DFT results

LiFe2Al3O8 (R3m) | PBE+U | formation energy per atom -2.7 eV/atom
LiMg14Ti (Amm2) | revPBE | total magnetic moment per atom 0.1 μ_B/atom
trigonal HfMoC (P3m1) | SevenNet-l3i5 (machine-learned potential) (remark: without LO-TO splitting) | highest optical phonon frequency at Γ 555 cm⁻¹
rhombohedral RbBiO2 (R-3m) | PBE+D3(BJ) | directionally averaged hole effective mass (harmonic mean) 1.835 mₑ